First-principles data

dissociation of adsorbed RhCl(PF3)2 into adsorbed Rh(PF3)2 and Cl on C2H5-precovered Rh(111) (5.1 C2H5 per nm²), A = 1.57 nm² by RPBE//rev-vdW-DF2 (remark: the barrier may be too high, as the path starts above the reactants' lowest state; no saddle was found on the path; the reactant is unbound in this method, so this means little) => ΔE_max of the proposed path vs. adsorbed reactant 0.31 eV